Simulation summary

ωB97M-V/C-PCM//B3LYP-D4 predicts that the aqueous reaction HCl + GeCl2(OH)(OGeH3) → GeH3(OH) + GeCl3(OH) (undissociated molecules at 1 mol/L in pure water, no explicit solvent) (remark: checked against only a few measurements) has a Gibbs energy of reaction at 25 °C of -14.3 kJ/mol.

PBE0-D3(BJ)/SMD//B3LYP-D4 predicts that the aqueous reaction HF + [SiF3(OB(OH)3)]⁻ → SiF4 + [B(OH)4]⁻ (1 M undissociated species in pure water, implicit solvent only) (remark: ωB97M-V favors borates' fluorination far too much, to judge by measurements; the continuum hydrates HF too weakly; continuum solvation is poor at so high a charge) has a Gibbs energy of reaction at 25 °C of 15.1 kJ/mol.

r2SCAN-D4/SMD//B3LYP-D4 gives the reaction SiF₃(NH₂) + H₃PO₄ → NH₃ + SiF₃(OP(O)(OH)₂) in water (1 M undissociated species in pure water, implicit solvent only) (remark: checked against only a few measurements) a Gibbs energy of reaction at 25 °C of -9.7 kJ/mol.

ωB97M-V/SMD//B3LYP-D4 gives the process H₂O₂ + Ge(OH)₃(NH₂) → NH₃ + Ge(OH)₃(OOH) in the aqueous phase (1 M undissociated species in pure water, implicit solvent only) (remark: checked against only a few measurements) a Gibbs energy of reaction at 25 °C of -1.0 kJ/mol and an electronic energy of reaction of -1.5 kJ/mol.

LC-ωPBE-D3(BJ)/SMD//B3LYP-D4 predicts that the process H₂O₂ + Si(OH)₃(NHSiH₃) → SiH₃(NH₂) + Si(OH)₃(OOH) in the aqueous phase (1 M undissociated species in pure water, implicit solvent only) (remark: checked against only a few measurements) has a Gibbs energy of reaction at 25 °C of -7.4 kJ/mol.

ωB97M-V/SMD//B3LYP-D4 gives the process H₂O + Si(SiH₃)₂(OSiH₃)₂ → Si(OH)(SiH₃)(OSiH₃)₂ + SiH₄ in the aqueous phase (1 M undissociated species in pure water, implicit solvent only) (remark: checked against only a few measurements) a Gibbs energy of reaction at 25 °C of -128.6 kJ/mol and an electronic energy of reaction of -114.3 kJ/mol.

ωB97M-V/SMD//B3LYP-D4 gives the process H₂O₂ + Si(OH)₂(SiH₃)₂ → Si(OH)₂(OOH)(SiH₃) + SiH₄ in the aqueous phase (1 M undissociated species in pure water, implicit solvent only) (remark: checked against only a few measurements) a Gibbs energy of reaction at 25 °C of -104.7 kJ/mol and an electronic energy of reaction of -101.2 kJ/mol.

ωB97M-V/C-PCM//B3LYP-D4 gives the process CH₃C(O)OOH + SiH₂(GeH₃)₂ → CH₃COOH + SiH(OH)(GeH₃)₂ in the aqueous phase (1 M undissociated species in pure water, implicit solvent only) (remark: checked against only a few measurements) a Gibbs energy of reaction at 25 °C of -400.6 kJ/mol.

PBE0-D3(BJ)/SMD//B3LYP-D4 predicts that the aqueous-phase reaction of Y(OH)₂(OYF(OH)(H₂O))(H₂O) with HF to give YF₂(OH)(H₂O) and Y(OH)₃(H₂O) (1 M undissociated species in pure water, implicit solvent only) (remark: checked against only a few measurements; the continuum hydrates HF too weakly) has a Gibbs energy of reaction at 25 °C of -25.9 kJ/mol.

DLPNO-CCSD(T)/CBS//B3LYP-D4 plus ωB97M-V/SMD solvation predicts that the aqueous reaction H10N6Si4 (SMILES N1[SiH]2N[SiH]3N[SiH]1N[SiH](N2)N3) + H3PO4 → H13N6O4PSi4 (SMILES N[SiH]1N[SiH]2N[SiH](N1)N[SiH](OP(=O)(O)O)N2) (undissociated molecules at 1 mol/L in pure water, no explicit solvent) (remark: checked against only a few measurements) has a Gibbs energy of reaction at 25 °C of -131.8 kJ/mol.

r2SCAN-D4/SMD//B3LYP-D4 gives the aqueous reaction H3PO4 + H6O9Si3 (SMILES O[Si]1(O)O[Si](O)(O)O[Si](O)(O)O1) → Si(OH)2(OP(O)(OH)2)(OSi(OH)2(OSi(OH)3)) (1 M undissociated species in pure water, implicit solvent only) (remark: checked against only a few measurements) a Gibbs energy of reaction at 25 °C of -1.2 kJ/mol.

DLPNO-CCSD(T)/CBS//B3LYP-D4 plus ωB97M-V/SMD solvation gives the aqueous reaction H2O2 + SiH(OH)(SiH3)(OSiH3) → H2O + Si(OH)2(SiH3)(OSiH3) (undissociated molecules at 1 mol/L in pure water, no explicit solvent) (remark: checked against only a few measurements) a Gibbs energy of reaction at 25 °C of -461.2 kJ/mol.

ωB97M-V/SMD//B3LYP-D4 gives the process CH₃C(O)OOH + SiH(OH)₂(SiH₃) → CH₃COOH + SiH(OH)₂(OSiH₃) in the aqueous phase (1 M undissociated species in pure water, implicit solvent only) (remark: checked against only a few measurements) a Gibbs energy of reaction at 25 °C of -552.6 kJ/mol and an electronic energy of reaction of -562.1 kJ/mol.

PBE0-D3(BJ)/SMD//B3LYP-D4 predicts that the aqueous reaction HF + SiH(OH)(GeH3)2 → SiHF(OH)(GeH3) + GeH4 (undissociated molecules at 1 mol/L in pure water, no explicit solvent) (remark: checked against only a few measurements; the continuum hydrates HF too weakly) has a Gibbs energy of reaction at 25 °C of -110.2 kJ/mol.

PBE0-D3(BJ)/SMD//B3LYP-D4 predicts that the process Br₂ + Si(OH)(SiH₃)₃ → SiBr(OH)(SiH₃)₂ + SiH₃Br in the aqueous phase (1 M undissociated species in pure water, implicit solvent only) (remark: checked against only a few measurements) has a Gibbs energy of reaction at 25 °C of -279.0 kJ/mol.

ωB97M-V/C-PCM//B3LYP-D4 gives the aqueous reaction H2O + Si(GeH3)4 → Si(OH)(GeH3)3 + GeH4 (undissociated molecules at 1 mol/L in pure water, no explicit solvent) (remark: checked against only a few measurements) a Gibbs energy of reaction at 25 °C of -44.6 kJ/mol.